r2SCAN gives FrPdF$_{3}$ [No. 221] a magnetic moment per atom of 0.00 Bohr magnetons per atom.
r2SCAN gives K$_{2}$HgNp$_{3}$O$_{12}$ [No. 12] a magnetic moment per atom of 0.06 Bohr magnetons per atom.
r2SCAN+U predicts that Fe2OF2 [C2/c] has a magnetic moment per atom of 0.00 Bohr magnetons per atom.
r2SCAN predicts that K2EuF6 [Immm] has a magnetic moment per atom of 0.56 Bohr magnetons per atom.
r2SCAN gives CoRu [No. 51] a magnetic moment per atom of 0.00 Bohr magnetons per atom.
r2SCAN gives Y$_{4}$CuTe [No. 62] a magnetic moment per atom of 0.29 Bohr magnetons per atom.
r2SCAN+U gives CsEuFeO$_{3}$ [No. 63] a magnetic moment per atom of 0.33 Bohr magnetons per atom.
r2SCAN predicts that UMn$_{4}$Al$_{8}$ [No. 139] has a magnetic moment per atom of 0.62 Bohr magnetons per atom.
r2SCAN predicts that CaLa [No. 129] has a magnetic moment per atom of 0.00 Bohr magnetons per atom.
r2SCAN gives GdMoO$_{4}$Br [No. 2] a magnetic moment per atom of 0.00 Bohr magnetons per atom.
r2SCAN predicts that CaNpZr$_{2}$O$_{8}$ [No. 65] has a magnetic moment per atom of 0.00 Bohr magnetons per atom.
r2SCAN predicts that A15 V$_{3}$Pd has a magnetic moment per atom of 0.00 Bohr magnetons per atom.